Computed values

We ran rev-vdW-DF2 on inward diffusion of O at the Pd(111) surface (the most weakly bound atom of an adsorbed layer of 10.1 O atoms/nm² (6 per cell), with the others left on the surface, from its most stable site on the surface to that up to 2.15 Å deep) (remark: not checked against measurements; the highest saddle may be that of a move along the surface; rough, as the saddle is mainly a motion of other atoms; the saddle leads to a state with another adatom moved) and found that its zero-point correction to the barrier is -0.03 eV and its rate prefactor (300 °C) is 8.6e+12 s⁻¹.

We ran rev-vdW-DF2 on outward diffusion of S at the Si-terminated MnP-type RhSi(011) surface (axes b < a < c, 1.3 S atoms/nm², from its most stable site 2.15 to 4.3 Å deep to that up to 2.15 Å deep) (remark: not checked against measurements; a whole plane shifted sideways, so it may depend on the slab's size; a lower route may have been missed; rough, as the saddle is mainly a motion of other atoms; the saddle leads to a state with a displaced host atom) and found that its zero-point correction to the barrier is -0.03 eV and its rate prefactor (300 °C) is 9.3e+12 s⁻¹.

We ran rev-vdW-DF2 on inward transport of hydrogen atoms at the (100)-oriented copper surface (the most weakly bound atom of an adsorbed layer of 10.2 H atoms/nm² (6 per cell), with the others left on the surface, from its most stable site on the surface to that up to 2.15 Å deep) (remark: not checked against measurements; metastable, as a structure with another adatom moved lies lower; a lower minimum on the outer side makes the barrier from there higher; rough, as the saddle is mainly a motion of other atoms; the saddle leads to a state with another adatom moved) and found that its zero-point correction to the barrier is -0.03 eV and its rate prefactor (300 °C) is 8.6e+12 s⁻¹.